Simulation summary

Formula & Symmetry & Case & Theory & Remark & Result \\
\hline
monoclinic HfO$_{2}$ & - & H interstitial (H$_{i}$), 1E20 defects/cc, defect charge -1, free-carrier scattering off & PBEsol (partly with r2SCAN force constants) + T-matrix and Boltzmann transport & the same calculation in r2SCAN missed its lab check on dopants that give free carriers; the defect's scattering is probably a little low; the host's anharmonic force constants fit less well than usual & mean phonon-defect scattering rate (1.5 THz) 2.7 ns⁻¹; mean phonon-defect scattering rate (2 THz) 18 ns⁻¹; mean phonon-defect scattering rate (3 THz) 37 ns⁻¹; mean phonon-defect scattering rate (4 THz) 41 ns⁻¹; mean phonon-defect scattering rate (6 THz) 61 ns⁻¹; mean phonon-defect scattering rate (8 THz) 89 ns⁻¹ \\
ZnBr(ads) on W(110) & - & - & rev-vdW-DF2 & some starts fell apart, so it may be short-lived & shortest bond from adsorbate Zn to surface W 2.65 Å; shortest bond from adsorbate Br to surface W 2.69 Å; Zn-Br bond length within the adsorbate 2.52 Å \\
wurtzite Al$_{0.75}$Sc$_{0.25}$N alloyed with Gd at 12.5% of the cation sites & - & zero stress, one Al$_{30}$Sc$_{12}$Gd$_{6}$N$_{48}$ special quasirandom structure (SQS) & r2SCAN+rVV10 & - & mean Born effective charge of N (perpendicular to c) -2.81 e; mean Born effective charge of N (along c) -2.99 e \\
amorphous In-Ga-Zn oxide (In:Ga:Zn = 1:2:1) & - & O atom (bonded to 3 Ga and 1 Zn; 3.54 Å from the defect) at interstitial H (charge -1; as H on metal; nearest metals Ga at 1.7 Å, Zn at 1.7 Å, Ga at 2.5 Å, Zn at 2.7 Å and Ga at 3.0 Å) & LAK on r2SCAN geometries & such values missed their lab check; a learned potential made the glass; usually not the lowest form at this charge; includes a lasting rearrangement of the glass & quadrupole coupling C_Q of ¹⁷O 2.59 MHz \\
2-atom gold nucleus on the surface of monolayer WS$_{2}$ & - & adsorption only, no surface reaction & r2SCAN+rVV10 & this method missed its lab check & energy of the heaped or upright form less the flat-lying form -0.67 eV \\
a parallel bilayer of InSe sliding from AbbA BccB to AbbA CaaC stacking & - & at +1% biaxial strain, sites lettered from the bottom, anions in capitals & optB86b-vdW & the same calculation in r2SCAN+rVV10 missed its lab check; sensitive to the choice of valence shells & width of a shear domain wall (Frenkel-Kontorova model) 3.25 nm \\
gaseous WHF4 & - & name: tetrafluorohydridotungsten & ωB97M-V//ωB97X-D3(BJ) & not checked against measurements & vertical ionization energy 9.69 eV; adiabatic ionization energy 9.05 eV; vertical electron affinity 1.63 eV; adiabatic electron affinity 2.37 eV; anion vertical detachment energy 2.94 eV \\
reaction CoCp(CO)2* → Co(cyclo[CCHCHCHCH])(CO)2* + H* on Co(0001) & - & - & RPBE//rev-vdW-DF2 & a lower path, on which other bonds change too, may exist & activation barrier from the adsorbed reactant 1.12 eV; energy of the transition state relative to the gas-phase reactant 0.65 eV \\
SiCl$_{2}$I$_{2}$ adsorbed at the Si-terminated (011) face of MnP-structured RhSi, with axes b < a < c & - & - & rev-vdW-DF2 & - & shortest bond from adsorbate I to surface Si 2.91 Å; shortest bond from adsorbate I to surface Rh 2.81 Å; longest Cl-Si bond length within the adsorbate 2.07 Å; longest Si-I bond length within the adsorbate 2.57 Å \\
HfBr4 adsorbed on hydroxylated anatase TiO2(001), with 4.7 terminal OH per nm² & - & coverage 0.78 per nm², intact & ωB97M-V//r2SCAN+rVV10 & not checked against measurements; distant slab atoms move, so it may depend on the cell's size; the real surface's reconstruction is left out & adsorption energy (negative if bound) -1.97 eV \\
Mo & Im-3m & interstitial O at the 1/2⟨111⟩ screw dislocation, Burgers vector 1/2⟨111⟩, line along ⟨111⟩, one defect per 8.1 Å of line & GGA-PBEsol & - & distance from O to its nearest atom (at the core) 2.1 Å; Löwdin charge of O (at the core) -0.58 e; distance of its best site from the core's centre 1.5 Å; excess Voronoi volume of its best site in the clean core 2.8 % \\
P2O5-SiO2 glass with an atomic ratio Si:P of 8:1 (model composition Si$_{32}$P$_{4}$O$_{74}$) & - & one CO molecule, bottleneck of one cell, ring = 9 Si + 1 P + 10 O, d(bottleneck center–nearest atom) = 2.22 Å in the unperturbed host, guest–host d$_{min}$ = 2.46 Å for C···O & PBE0-D3(BJ) on r2SCAN+rVV10 geometries & not checked against measurements; the glass is a bond-switching model & barrier to permeation (highest point of the easiest path through the glass, relative to the free gas) 0.96 eV; barrier to diffusion (highest point of the easiest path through the glass, relative to the lowest site) 1.33 eV \\
decomposition of *I2 to 2 *I over tetragonal WSi$_{2}$(112) with silicon termination & - & - & RPBE//rev-vdW-DF2 & the saddle is mainly another motion than the bond's breaking & activation barrier from the adsorbed reactant 0.07 eV; energy of the transition state relative to the gas-phase reactant -0.70 eV \\
cubic intermetallic Pt$_{3}$In$_{7}$ & Im$\bar{3}$m, #229 & r2SCAN-optimized geometry & r²SCAN & - & ballistic conductance per area (across the (001) plane) 0.376 ×10¹⁵ S/m²; ballistic conductance per area (across the (110) plane) 0.348 ×10¹⁵ S/m²; ballistic conductance per area (across the (111) plane) 0.353 ×10¹⁵ S/m² \\
metal-ferroelectric-metal stack of (001)-oriented P4mm PbTiO$_{3}$ and Pt(001) electrodes at zero bias & - & 17 cation planes thick, ending in TiO2, fcc Pt strained to fit the film, abrupt single-domain model, with Nb in place of all the outermost cations at its top interface & r2SCAN+rVV10 & not checked against measurements & difference between the polarities in the two interfaces' mean electron barrier (polarized up minus down) 0.36 eV; energy difference between the polarities (polarized up minus down) -0.67 J/m²; voltage on the top electrode that makes both polarities equally stable (to first order) 0.36 V \\
amorphous SiO$_{2}$ with a methylated surface, used as a model of SiOCH, having 2.8 Si-CH$_{3}$ and 1.4 OH per square nanometer & - & reaction O-H* + HfCpCl3 → O-Hf(C5H5)Cl2* + HCl (HfCpCl3 = trichloro(cyclopentadienyl)hafnium), 1.45 nm² supercell & r2SCAN+rVV10 & one patch of a glass that a learned potential made; the slab may have a lower form & H-Cl distance at the transition state (a bond that the reaction forms) 1.44 Å; Hf-O distance at the transition state (a bond that the reaction forms) 2.05 Å; O-H distance at the transition state (a bond that the reaction breaks) 1.34 Å; Hf-Cl distance at the transition state (a bond that the reaction breaks) 2.95 Å; lower bound on the transition state's imaginary frequency 282 cm-1; zero-point correction to the transition-state energy (relative to the separated reactants) -0.10 eV \\
AlCl₃ on clean Nb(110) & - & associative (non-dissociative) adsorption at 0.81 nm⁻² & r2SCAN+rVV10 & this method missed its lab check; counts from the monomer, though the vapour can be largely dimers; at best metastable, as a reacted form is lower in r2SCAN+rVV10 & adsorption energy (negative if bound) -2.70 eV \\
cubic CdTe (cadmium telluride) & F$\bar{4}$3m, #216 & glide on (111) with slip vector 1/2[1$\bar{1}$0], on the shuffle plane, electron density n$_{e}$ = 2×10²⁰ /cm³ (free carriers) & PBEsol on r2SCAN geometries & not checked against measurements & unstable stacking fault energy (relaxed only along the normal) 442 mJ/m² \\
B-Ta$_{2}$O$_{5}$ & - & Mo replacing Ta (MoTa) & r2SCAN with HSE06 band edges & - & highest stable charge 1 e \\
the gas-phase dissociation CoCp(CO)(NH3) → CoCp(NH3) + CO & - & - & r2SCAN-D4//ωB97X-D3(BJ) & not checked against measurements; a ground state's spin is unsure & bond dissociation energy at 0 K 1.65 eV \\
bare Si0.5Ge0.5(100), with buckled dimers (p(2×2)) & - & recoil ejection of Si from the surface, kick along the outward normal to the Si atom, which has 3 Si-Ge bonds to the surface and lies 0.88 Å below the highest atom, 1.22 nm² cell at 0 K, one trajectory after a recoil of 6.391 eV & r2SCAN molecular dynamics & - & gain in potential energy (at 8.21 fs) 0.66 eV; gain in potential energy (at 17.22 fs) 1.70 eV; gain in potential energy (at 25.4 fs) 2.14 eV; gain in potential energy (at 36.09 fs) 3.11 eV; gain in potential energy (at 49.08 fs) 4.29 eV; gain in potential energy (at 66.27 fs) 5.12 eV \\
gas-phase negative ion formation via e⁻ + H$_{2}$O$_{2}$ → HO$_{2}$⁻ + H & - & parent molecule: hydrogen peroxide & CCSD(T)//ωB97X-D3(BJ) & not checked against measurements & thermochemical threshold energy at 0 K 2.65 eV \\
Si$_{2}$N$_{2}$O glass & - & one Ne atom, at one cell's bottleneck, in a ring of 5 Si, 4 N and 1 O atoms, centred 2.07 Å from the nearest atom of the undisturbed glass, closest contact Ne to N 2.31 Å, at the transition state & r2SCAN+rVV10 & a learned potential made the glass & harmonic wavenumber of the guest with the glass held still (highest mode) 420 cm-1; harmonic wavenumber of the guest with the glass held still (2nd highest mode) 290 cm-1 \\
gaseous GaBr3(CO) & - & name: tribromo(carbonyl)gallium & binary-encounter-Bethe (BEB) theory on Hartree-Fock orbitals with an ωB97M-V threshold & not checked against measurements & total electron-impact ionization cross section at 100 eV 15.6 Å²; total electron-impact ionization cross section at 200 eV 12.2 Å²; total electron-impact ionization cross section at 500 eV 7.20 Å²; total electron-impact ionization cross section at 1000 eV 4.42 Å² \\
SiH4 adsorbed on Si-terminated tetragonal MoSi2(112) precovered with 19.4 Mo per nm² & - & 1.24 nm² cell & r2SCAN+rVV10//rev-vdW-DF2 & the same calculation in rev-vdW-DF2 missed its lab check on clean surfaces; the surface itself rearranges; it may split as it lands; it binds differently on the clean surface & change in adsorption energy from the clean surface (positive if weaker) -2.58 eV \\
interstitial H in amorphous In-Ga-Zn oxide (In:Ga:Zn = 2:2:1) & - & - & HSE & a learned potential made the glass; not checked against measurements; in r2SCAN it would probably ionise first at some sites & standard deviation over sites of the lowest single-hop barrier (charge -1, H moves among the metals) 0.29 eV \\
AlCl3 adsorbed on bare α-Al2O3(1-102) & - & coverage 0.82 per nm², intact & r2SCAN+rVV10 & - & deformation energy of the surface 1.39 eV; deformation energy of the adsorbate 1.89 eV; interaction energy of the deformed adsorbate and surface -6.92 eV; nonlocal dispersion term of the adsorption energy -0.48 eV; zero-point energy change on adsorption 0.05 eV; highest harmonic wavenumber of the adsorbate 576 cm-1 \\
amorphous InGaZnO4 (cooled at 3 K/ps) & - & In atom (neighbours O at 2.12, 2.13, 2.13, 2.16 and 2.23 Å; nearest metal Ga at 3.11 Å; 5.22 Å from the defect) at an O vacancy (charge +1; the missing O was bonded to 1 In, 1 Ga and 1 Zn; nearest metals In at 2.0 Å, Zn at 2.0 Å, Ga at 2.6 Å, Ga at 3.2 Å and In at 3.8 Å) & r²SCAN & not checked against measurements; a learned potential made the glass; it may ionize in a larger cell; this method's Ga and In couplings were 30 to 70% too small in two measured radicals; the isotropic part lacks core polarization; this form is never the stable one in HSE06 & isotropic ¹¹⁵In hyperfine coupling 102 MHz; principal ¹¹⁵In hyperfine value (smallest in size) 102 MHz; principal ¹¹⁵In hyperfine value (middle in size) 102 MHz; principal ¹¹⁵In hyperfine value (largest in size) 104 MHz \\
reaction HF + InCl₂(AsH₂)(H₂O) → AsH₃ + InFCl₂(H₂O) in aqueous solution & - & solutes in molecular (undissociated) form, 1 M in pure water, implicit solvation only & DLPNO-CCSD(T)/CBS//B3LYP-D4 plus ωB97M-V/SMD solvation & checked against only a few measurements; the continuum hydrates HF too weakly & Gibbs energy of reaction at 25 °C 16.5 kJ/mol \\
pristine Ag(111) & - & ordered monolayer of the thiol C12H10S (R-SH → RS* + ½ H2, R = biphenyl-4-yl) & BEEF-vdW on rev-vdW-DF2 geometries & not checked against measurements; without the metal adatoms that real thiolates bind; a small difference, which magnifies errors & reaction energy per added molecule (on going from 3.47 to 3.97 per nm², negative if favourable) -0.7 eV; reaction energy per added molecule (on going from 3.97 to 4.63 per nm², negative if favourable) 0.0 eV \\
gaseous RhCl(PF3) & - & name: chloro(trifluorophosphine)rhodium & PBE0-D3(BJ)//ωB97X-D3(BJ) & not checked against measurements; a ground state's spin is unsure & vertical ionization energy 9.61 eV; adiabatic ionization energy 8.70 eV; vertical electron affinity 2.56 eV; adiabatic electron affinity 2.92 eV \\
the reaction Rh(CH2CHCH2)3* → Rh(CH2CHCH2)2(CH2CHCH)* + H* on Rh(111) precovered with 12.7 H per nm² & - & 1.57 nm² cell & harmonic transition-state theory on rev-vdW-DF2 & this method missed its lab check on clean surfaces' barriers; any barrier to entering the layer is left out; may be too fast, as any rise to the separated fragments isn't counted & log10 of the reaction probability per collision from the gas (300 °C, if the layer doesn't block it) -0.1 \\